DFT results

With r2SCAN+rVV10, we obtain for a shorted capacitor of wurtzite AlN (0001) on Pt(111) and under Ti-ended TiN(111) (8 cation planes thick, fcc Pt and rock-salt TiN strained to fit the film, abrupt single-domain model, polarized away from the top interface, planes counted from the interface that the polarization points away from) (remark: not checked against measurements) a N(E_F) in cation plane 7 of 0.0038 per eV per cation and a N(E_F) in cation plane 8 of 0.0080 per eV per cation.
With r2SCAN+rVV10, we obtain for a shorted capacitor of wurtzite Zn0.67Mg0.33O (0001) between Zr-ended ZrB2(0001) electrodes (8 cation planes thick, ordered alloy with zigzag chains of the rarer cation, AlB2-type ZrB2 strained to fit the film, single domain, planes counted from the interface that the polarization points away from) (remark: not checked against measurements; an interface reacted) a N(E_F) in cation plane 7 of 0.0075 per eV per cation and a N(E_F) in cation plane 8 of 0.017 per eV per cation.